DFT results

orthorhombic chrome carbide, under 3 GPa by HSE06 -> calculated band gap 0.00 eV; vs experiment: Cr3C2 (Pnma) at ambient pressure: band gap = 0 eV (metallic, no gap)
Ga$_{4}$BN$_{4}$As (R3m), under 2 GPa by rev-vdW-DF2 -> volume 12.4 Å³ per atom
LiFeHfZrO$_{6}$ (R3) by PBEsol -> magnetic moment 0.50 μB per atom
Sc$_{5}$Ag$_{4}$Al (P4/mmm), biaxially strained by +0.75% in the (100) plane by r2SCAN+SOC -> calculated band gap 0.00 eV
PdAu5Zn4 (Cmmm) by HSE06 -> volume 15.9 Å³ per atom
Hf$_{5}$Fe$_{4}$Ge (P4/mmm) by PBEsol+DMFT -> largest lasting moment of a d shell in the paramagnet 0.264 μB, largest instantaneous moment of a d shell 1.690 μB, mass enhancement of the quasiparticles 1.246
Co$_{3}$Ir$_{2}$Si$_{5}$ (C2/m) by LDA -> density of states within about 0.2 eV of the Fermi level 0.511 states/eV per atom
Hf$_{4}$ZnGaN$_{2}$ (P-6m2) by r²SCAN -> density of states within about 0.2 eV of the Fermi level 0.292 states/eV per atom